r²SCAN predicts that Be₇C₂N₂ in Fd3̄m, cubic has a ΔH_f of -0.63 eV per atom.
r²SCAN gives Hf₃Pb₂C₂ in R3̄m, rhombohedral a ΔH_f of -0.68 eV per atom.
r²SCAN gives PtSc₂Te₂ in P3̄m1, trigonal a ΔH_f of -1.03 eV per atom.
r²SCAN gives RhPt₂As₄P₂ in Pbca, orthorhombic a ΔH_f of -0.57 eV per atom.
GGA-PBEsol gives ordered Hf₀.₅ZrTi₀.₅CN in Cmmm, orthorhombic a ΔH_f of -1.44 eV per atom.
r²SCAN gives Y(BF4)3 in Fm-3c a ΔH_f of -3.38 eV per atom.
r²SCAN gives K₃ScF₆ in Ia3̄, cubic a ΔH_f of -3.53 eV per atom.
r²SCAN predicts that PdBi₃ in C2/c, monoclinic has a ΔH_f of -0.12 eV per atom.
SCAN predicts that Mg₇Be₁₆N₁₅ in C2/m, monoclinic has a ΔH_f of -1.19 eV per atom.
r²SCAN predicts that ScCo₂As in Fm3̄m, cubic has a ΔH_f of -0.40 eV per atom.
r²SCAN+U predicts that AgVO₄ in P1̄, triclinic has a ΔH_f of -1.32 eV per atom.
vdW-DF3-opt2 gives TaWS in P4/nmm, tetragonal a ΔH_f of -0.47 eV per atom.
r²SCAN gives K₃Ti₈O₈N₄ in P3̄m1, trigonal a ΔH_f of -2.51 eV per atom.
HSE06+D3 predicts that ordered Sn₀.₅Ge₀.₅N in I4̄2d, tetragonal has a ΔH_f of 0.33 eV per atom.
r²SCAN predicts that SrY2Zr6N9 in P-3m1 has a ΔH_f of -1.87 eV per atom.
r²SCAN gives Ca₄IrO₆ in R3̄c, rhombohedral a ΔH_f of -2.60 eV per atom.
r²SCAN gives ordered Ga₀.₅Al₀.₅AsO₄ in P1̄, triclinic a ΔH_f of -1.87 eV per atom.
r²SCAN+rVV10 predicts that CsAu in Cmmm has a ΔH_f of -0.34 eV per atom.
r²SCAN predicts that Cu₂TiO₃ in Pccm, orthorhombic has a ΔH_f of -1.86 eV per atom.
r²SCAN predicts that Zr₃Ta₈C₇ in P3̄m1, trigonal has a ΔH_f of -0.80 eV per atom.
r²SCAN predicts that Sc₃C₂ in P3m1, trigonal has a ΔH_f of -0.60 eV per atom.
r²SCAN+rVV10 gives CaPbBi₂Mn₄Al₂O₁₆ in Pm, monoclinic a ΔH_f of -2.24 eV per atom.
HSE06+D3 predicts that TlCd₃O(OH)₄F₃ in P2₁, monoclinic has a ΔH_f of -1.40 eV per atom.
r²SCAN predicts that BiIn₂O₃F₃ in P2₁/c, monoclinic has a ΔH_f of -2.16 eV per atom.
r²SCAN predicts that BaTh2W6Si6C3 in Cmmm has a ΔH_f of -0.33 eV per atom.
r²SCAN gives Zr30NiIn4CBi18 in P31m a ΔH_f of -0.49 eV per atom.
MS2 predicts that delta-Pd₂Al₃ has a ΔH_f of -0.78 eV per atom.
r²SCAN+rVV10 gives Ca2CuSbTe in P63/mmc a ΔH_f of -1.24 eV per atom.
r²SCAN gives Ca₄Al₂Sb₂Se₃ in P3̄m1, trigonal a ΔH_f of -1.51 eV per atom.
revTPSS predicts that alpha-tungsten monoboride in I4₁/amd, tetragonal has a ΔH_f of -0.45 eV per atom. Measurements on it find a formation enthalpy of -63 kJ/mol (α, tetragonal Bg α-MoB-type, 298 K).
HSE gives AgBi2NbTe2O10 in P-1 a ΔH_f of -1.31 eV per atom.
r²SCAN+rVV10 gives SrLaTe₂ in P4/mmm, tetragonal a ΔH_f of -1.91 eV per atom.